First-principles data

Q: What does r²SCAN with semicore states give for a Ga atom (bonded to 5 O at 1.86 to 2.17 Å) in a-InGaZnO4 (pristine structure from quench run 8) (remark: such values missed their lab check; a learned potential made the glass)?
A: The quadrupole coupling C_Q of ⁷¹Ga is -23.4 MHz.